DFT results

Calculations on an In atom (bonded to 5 O; 3.10 Å from the defect) at an O vacancy holding one H (charge +1; as H on metal; the missing O was bonded to 1 Ga and 2 Zn; nearest metals Ga at 1.8 Å, Zn at 2.1 Å, Zn at 2.8 Å, In at 3.1 Å and Ga at 3.7 Å) in low-density amorphous InGaZnO₄ (4.75 g/cm³) with DFT-r2SCAN (remark: not checked against measurements; a learned potential made the glass; without the cell's charged background, about 0.2 eV higher per unit of positive charge; with the core hole its sign may differ) yield an initial-state In 1s binding-energy shift (relative to its element's mean in the defect-free film) of 0.30 eV and an initial-state In 1s binding-energy shift (relative to the same atom without the defect) of 0.22 eV.